Simulation summary

| Formula | System | Method | Remark | Adsorption energy (negative if bound) [eV] |
|---|---|---|---|---|
| H<sub>2</sub>O adsorbed on OH-terminated amorphous HfO<sub>2</sub> (6.7 OH nm⁻²) | molecular adsorption, coverage 0.84 nm⁻² | HSE06-D3//r2SCAN+rVV10 | not checked against measurements; one small patch, and a learned potential made the glass | -0.85 |